| crystal | system | theory | remark | electronic adsorption energy ΔE_ads, exothermic negative [eV] |
|---|---|---|---|---|
| Mo(NMe2)4 adsorbed on dried amorphous SiO2, with strained, exposed Si and 1.4 free OH per nm² | coverage 0.69 per nm², intact | HSE06-D3//r2SCAN+rVV10 | the same calculation in r2SCAN+rVV10 missed its lab check; not fully relaxed; one small patch, and a learned potential made the glass; the surface is metastable, as it has a lower form; at best metastable, as a reacted form is lower in r2SCAN+rVV10 | -2.20 |